Calculated properties

When C<sub>2</sub>As<sub>2</sub>F<sub>12</sub>N<sub>2</sub>Te<sub>4</sub> [P2<sub>1</sub>/c, no. 14] (under 2 GPa) is calculated with HSE06+D3(BJ), the min. optical phonon freq. at Γ (imag. as negative) is 23.93 cm-1.
When PdCr<sub>2</sub>Te<sub>4</sub> [C2/m, no. 12] is calculated with PET-OMat-S (machine-learned potential) (remark: not the ground state), the min. optical phonon freq. at Γ (imag. as negative) is 62.94 cm-1.
We ran PET-MAD-S 1.6 (machine-learned potential) on MgSn<sub>2</sub>Sb<sub>2</sub> [Cmc2<sub>1</sub>, no. 36] and found that its min. optical phonon freq. at Γ (imag. as negative) is 32.67 cm-1.
When CaPdPb<sub>4</sub> [Cmcm, no. 63] is calculated with PET-OMat-S (machine-learned potential), the min. optical phonon freq. at Γ (imag. as negative) is 19.37 cm-1.
When CePd2In [Fm-3m, No. 225] is calculated with optPBE-vdW, the min. optical phonon freq. at Γ (imag. as negative) is 45.44 cm-1.
We ran PET-OMat-S (machine-learned potential) on Pd<sub>2</sub>Pt<sub>3</sub>Ni<sub>2</sub> [I4mm, no. 107] and found that its min. optical phonon freq. at Γ (imag. as negative) is 51.41 cm-1.
We ran PET-OMat-S (machine-learned potential) on Ti<sub>2</sub>MnRu<sub>3</sub> [P4/mmm, no. 123] and found that its min. optical phonon freq. at Γ (imag. as negative) is 107.3 cm-1.
When LaFe<sub>2</sub>C<sub>2</sub> [I4/mmm, no. 139] is calculated with PET-OMat-S (machine-learned potential), the min. optical phonon freq. at Γ (imag. as negative) is 96.07 cm-1.
When C<sub>12</sub>H<sub>9</sub>NOS<sub>2</sub> [P2<sub>1</sub>/c, no. 14] is calculated with r²SCAN+D3(BJ), the min. optical phonon freq. at Γ (imag. as negative) is 18.27 cm-1.
When Sc<sub>2</sub>In<sub>2</sub>SbTe<sub>3</sub> [Imm2, no. 44] is calculated with PET-OMat-S (machine-learned potential), the min. optical phonon freq. at Γ (imag. as negative) is 29.66 cm-1.
When NbGe2O6 [P-31m] is calculated with MACE-MPA-0 (machine-learned potential), the min. optical phonon freq. at Γ (imag. as negative) is 134.7 cm-1.
We ran rVV10 on tetrafluoromethane [C2/c, no. 15] (under 2 GPa) and found that its min. optical phonon freq. at Γ (imag. as negative) is 60.95 cm-1.
When ScAuLiAl [F-43m, no. 216] is calculated with MACE-MPA-0 (machine-learned potential), the min. optical phonon freq. at Γ (imag. as negative) is 150.9 cm-1.
We ran r2SCAN on Ca<sub>2</sub>PtCuAl<sub>4</sub> [Amm2, no. 38] and found that its min. optical phonon freq. at Γ (imag. as negative) is 106.4 cm-1.
When MoSiC<sub>2</sub> [P-4m2, no. 115] (under 2.5 GPa) is calculated with PBEsol, the min. optical phonon freq. at Γ (imag. as negative) is 192.3 cm-1.
We ran PET-OMat-S (machine-learned potential) on MnCo3Al2 [P-3m1] and found that its min. optical phonon freq. at Γ (imag. as negative) is 116.3 cm-1.
When ordered In<sub>0.5</sub>Al<sub>2.5</sub>As<sub>2</sub>Bi [P3m1, no. 156] is calculated with PBEsol, the min. optical phonon freq. at Γ (imag. as negative) is 18.34 cm-1.
We ran SevenNet-0 (machine-learned potential) on Ta<sub>7</sub>Ir [Pm-3, no. 200] and found that its min. optical phonon freq. at Γ (imag. as negative) is 85.52 cm-1.
We ran MACE-MPA-0 (machine-learned potential) on Mn<sub>2</sub>CoZn [F-43m, no. 216] (remark: not the ground state) and found that its min. optical phonon freq. at Γ (imag. as negative) is 171.5 cm-1.
When CBrAs [R3m, no. 160] is calculated with MACE-MPA-0+D3(BJ) (machine-learned potential), the min. optical phonon freq. at Γ (imag. as negative) is 33.40 cm-1.
When Ta<sub>2</sub>CrCu [P4/mmm, no. 123] is calculated with HSE06, the min. optical phonon freq. at Γ (imag. as negative) is 96.41 cm-1.
We ran rVV10 on C<sub>20</sub>H<sub>8</sub>F<sub>2</sub>Mn<sub>2</sub>O<sub>8</sub>S<sub>2</sub> [P-1, no. 2] and found that its min. optical phonon freq. at Γ (imag. as negative) is 51.23 cm-1.
We ran rVV10 on HfWS<sub>2</sub>Se<sub>2</sub> [P-3m1, no. 164] and found that its min. optical phonon freq. at Γ (imag. as negative) is 25.69 cm-1.
We ran PET-OMat-S (machine-learned potential) on TiCrMn<sub>2</sub>Rh<sub>12</sub> [I4/mmm, no. 139] and found that its min. optical phonon freq. at Γ (imag. as negative) is 89.53 cm-1.
We ran PBEsol on NiAg2Sn4 [C2/m] and found that its min. optical phonon freq. at Γ (imag. as negative) is 53.45 cm-1.
When Ni<sub>6</sub>Al<sub>5</sub>Pb [Cmmm, no. 65] is calculated with MACE-MPA-0 (machine-learned potential), the min. optical phonon freq. at Γ (imag. as negative) is 60.26 cm-1.
When Ca5In4Sn [P4/mmm] is calculated with MACE-MPA-0 (machine-learned potential), the min. optical phonon freq. at Γ (imag. as negative) is 40.32 cm-1.
When Sn<sub>3</sub>CdO<sub>4</sub> [R-3m, no. 166] is calculated with SevenNet-0 (machine-learned potential), the min. optical phonon freq. at Γ (imag. as negative) is -149.7 cm-1.
We ran PET-OMat-S (machine-learned potential) on PtAs [P6<sub>3</sub>/mmc, no. 194] and found that its min. optical phonon freq. at Γ (imag. as negative) is 24.09 cm-1.
We ran PBEsol on CaLiGe [P6<sub>3</sub>/mmc, no. 194] and found that its min. optical phonon freq. at Γ (imag. as negative) is 65.69 cm-1.
We ran PBEsol on Zn<sub>8</sub>Sn [I4/mmm, no. 139] and found that its min. optical phonon freq. at Γ (imag. as negative) is 27.40 cm-1.
We ran SevenNet-0+D3(BJ) (machine-learned potential) on C<sub>8</sub>H<sub>2</sub>Cl<sub>4</sub>O<sub>4</sub> [C2/m, no. 12] and found that its min. optical phonon freq. at Γ (imag. as negative) is 29.18 cm-1.